DFT results

With r2SCAN meta-GGA, we obtain for an O atom (bonded to 1 In and 2 Ga; 3.10 Å from the defect) at interstitial H (charge -1; as H on metal; nearest metals In at 1.7 Å, Ga at 3.1 Å, Ga at 3.5 Å, Zn at 3.7 Å and Ga at 3.7 Å) in amorphous InGaZnO4 of low density (5.24 g/cm³) (remark: such values missed their lab check; a learned potential made the glass; usually not the lowest form at this charge) an electric quadrupole coupling constant C_Q of the O-17 nucleus of 6.57 MHz and an EFG asymmetry parameter η of 0.63.